First-principles data

SCAN run on Nb1 W1 (space group R-3m) (remark: doubtful: it includes the strain energy of another functional's geometry) finished: ΔE relative to Cmme = 489.6 meV per atom